PBEsol predicts that ordered Ge0.25Si0.75 (space group P-6m2, hexagonal) has an elastic Debye temperature of 517.8 K. HSE06 gives In2Hf2O7 (space group C2/m) a density of 7.021 g/cm³, a mean distance to the nearest neighbour of 1.982 Å, a lattice constant a of 6.729 Å, a lattice constant b of 9.113 Å, a lattice constant c of 5.474 Å and a β of the conventional cell of 100.1 °. r2SCAN gives ordered Ga0.5Al0.5O (space group R-3m, rhombohedral) (-1.2% uniaxial strain along [1-100]) a lattice constant c of 18.20 Å, a density of 5.232 g/cm³, a mean distance to the nearest neighbour of 1.920 Å, a shortest distance from Al to its first shell of neighbours of 1.877 Å, a longest distance from Al to its first shell of neighbours of 1.891 Å and a mean transverse strain of 0.187 %. HSE06 gives ordered Ge0.75Si0.25 (space group P-4m2, tetragonal) a theoretical smallest direct gap of 1.226 eV. r2SCAN gives As2 Cs1 F8 Rb1 (space group C2, monoclinic) a transverse speed of sound in a polycrystal of 1.105 km/s and an elastic Debye temperature of 136.8 K. r2SCAN predicts that Ag1 Rb1 Se1 (space group P4/nmm, tetragonal) has a formation energy of -0.78 eV/atom. PET-OMAD-S (machine-learned potential) gives famatinite-type Cu3AsSe4 (+0.8% uniaxial strain along [001]) (remark: without LO-TO splitting) a highest zone-center phonon of 224 cm-1. PBEsol predicts that K3In2I5 (space group C2/m) has a highest zone-centre vibration of the computed cell of 117.6 cm⁻¹. optB88-vdW predicts that Ca1 Si1 Zn1 (space group Cmcm, orthorhombic) has a density of states within about 0.4 eV of the Fermi level of 0.281 states/eV per atom. PET-OMat-S (machine-learned potential) gives Al5 Mn1 (space group P-62m, hexagonal) (+0.5% biaxial strain in the (0001) plane) (remark: without LO-TO splitting) a highest zone-center phonon of 410 cm-1. r2SCAN gives Al3 Sr2 (space group Fdd2, orthorhombic) a volume of 28.0 Å³/atom. MACE-MPA-0 (machine-learned potential) predicts that Co1 Cu1 Ti1 W1 (space group Pmmm, orthorhombic) (+1% uniaxial strain along [001]) has a lowest optical phonon at the zone centre (negative if imaginary) of 84.37 cm⁻¹.